Computed values

DFT (r2SCAN) gives cubic In$_2$O$_3$ (#206) (bixbyite structure, uniaxial tension along [111], other stresses relaxed) an ε$_{trans}$ along [2$\bar{1}$$\bar{1}$] at ε$_{axial}$ = +1% of -0.3 %, an ε$_{trans}$ along [2$\bar{1}$$\bar{1}$] at ε$_{axial}$ = +2.5% of -0.8 %, an ε$_{trans}$ along [2$\bar{1}$$\bar{1}$] at ε$_{axial}$ = +5% of -1.5 %, an ε$_{trans}$ along [2$\bar{1}$$\bar{1}$] at ε$_{axial}$ = +7.5% of -2.2 %, an ε$_{trans}$ along [2$\bar{1}$$\bar{1}$] at ε$_{axial}$ = +10% of -2.7 % and an ε$_{trans}$ along [2$\bar{1}$$\bar{1}$] at ε$_{axial}$ = +12.5% of -3.2 %. DFT (r2SCAN) gives cubic NNb (#225) (stretched along [111] with all other stress components relaxed to a constant 2 GPa hydrostatic tension, stress and strain in excess of their hydrostatic values) (remark: in r2SCAN the structure is unstable, or nearly so, even before it's strained) a strain perpendicular to both the pulling direction and [1$\bar{1}$0] at 15% axial extension of -5.3 %, a strain perpendicular to both the pulling direction and [1$\bar{1}$0] at 17.5% axial extension of -5.9 %, a strain perpendicular to both the pulling direction and [1$\bar{1}$0] at 20% axial extension of -6.4 %, a strain perpendicular to both the pulling direction and [1$\bar{1}$0] at 22.5% axial extension of -6.8 %, a strain perpendicular to both the pulling direction and [1$\bar{1}$0] at 25% axial extension of -7.2 % and a strain perpendicular to both the pulling direction and [1$\bar{1}$0] at 27.5% axial extension of -7.5 %. DFT (r2SCAN) gives CuI (F-43m) (in tension along [110], other stresses relaxed) (remark: past the first instability in r2SCAN) a strain perpendicular to both the pulling direction and [001] at 17.5% axial extension of 2.3 %, a strain perpendicular to both the pulling direction and [001] at 20% axial extension of 2.7 %, a strain perpendicular to both the pulling direction and [001] at 22.5% axial extension of 3.2 % and a strain perpendicular to both the pulling direction and [001] at 25% axial extension of 3.4 %. DFT (r2SCAN) predicts that an ordered alloy with Be on 1 of 8 In sites in InP (F-43m) (neutral In7BeP8 cell of symmetry F-43m, in tension along [111], other stresses relaxed) has a strain perpendicular to both the pulling direction and [1$\bar{1}$0] at 20.6% axial extension of -2.6 %, a strain perpendicular to both the pulling direction and [1$\bar{1}$0] at 21.2% axial extension of -2.5 % and a strain perpendicular to both the pulling direction and [1$\bar{1}$0] at 22.5% axial extension of -2.3 %.